Calculated properties

hexagonal lanthanum oxide, (Al_{La}–Y_{La}) defect complex, charge 0, atom: O with 1 Al at 1.79 Å, 2 La at 2.49 to 2.51 Å and 1 Y at 2.60 Å, 1.8 Å from the defect; r2SCAN ΔSCF (remark: such values missed their lab check); oxygen 1s core-electron binding energy minus its value at the same site in the defect-free lattice 0.43 eV; O 1s core-level shift with respect to the site-averaged pristine bulk value 0.56 eV; initial-state O 1s binding-energy shift with respect to the corresponding site in the pristine crystal 0.07 eV; final-state contribution to the O 1s core-level shift relative to the same site in the perfect crystal 0.36 eV
amorphous SiO2 on amorphous InGaZnO4 (model 2), O atom (bonded to 2 Ga at 1.90 to 1.94 Å, 1 In at 2.17 Å and 1 Zn at 2.28 Å; 2.9 Å from the defect's centre; 1.7 Å into the amorphous InGaZnO4 from the interface) at an O vacancy with added N (charge -1; 2.2 Å into the amorphous InGaZnO4 from the interface) in a stack; HSE06 ΔSCF (remark: atoms' shifts narrowly missed their lab check; one small model of the interface; includes a wider rearrangement of the stack); O 1s chemical shift relative to the same atom in the absence of the defect -0.69 eV
HfSiO4 (space group I41/amd), Y on Hf's site next to a vacancy of O, charge -1, atom: O with 1 Si at 1.61 Å, 1 Hf at 2.18 Å and 1 Y at 2.24 Å, 2.2 Å from the defect; PBEsol ΔSCF on r2SCAN geometries (remark: such values missed their lab check); O 1s BE shift vs. pristine crystal -0.63 eV
non-crystalline In-Ga oxide of metal composition In:Ga = 1:1, O atom (of a hydroxyl; neighbours In at 2.09 Å (which has 6 O), In at 2.23 Å (5 O); H at 0.980 Å; 0.98 Å from the defect) at interstitial H (charge -1; as a hydroxyl; nearest metals Ga at 2.4 Å, In at 2.5 Å, In at 2.6 Å, Ga at 2.6 Å and Ga at 2.8 Å); r2SCAN ΔSCF (remark: a learned potential made the glass; it may ionize in a larger cell; metals trap two of the electrons, and in HSE06 such forms are almost never as stable as charge +1; includes a lasting rearrangement of the glass; without the cell's charged background, about 0.2 eV higher per unit of positive charge); E_B(O 1s) − ⟨E_B(O 1s, defect-free film)⟩ 0.13 eV
In2O3 (amorphous), O atom (neighbours In at 2.12 Å (which has 5 O), In at 2.14 Å (6 O), In at 2.22 Å (5 O), In at 2.28 Å (6 O)), pristine structure from quench run 7; LAK ΔSCF on r2SCAN geometries (remark: not checked against measurements; a learned potential made the glass); E_B(O 1s) − ⟨E_B(O 1s, defect-free film)⟩ 0.53 eV